First-principles data

PBEsol gives Na2KCl3 (space group #71) (+2% uniaxial strain along [100]) a distance from K to its farthest first-shell neighbor of 3.047 Å and an average transverse strain of -0.567 %.
PBE predicts that Dy2KRbS4 (space group #12) (-2% biaxial strain in the (001) plane) has a distance from K to its farthest first-shell neighbor of 3.260 Å and an out-of-plane strain ε_⊥ for the (001) orientation of 1.081 %.
PBE gives ordered K0.8Na0.2Cl (space group #12) (+2% biaxial strain in the (001) plane) a distance from K to its farthest first-shell neighbor of 3.240 Å and an out-of-plane strain ε_⊥ for the (001) orientation of -1.364 %.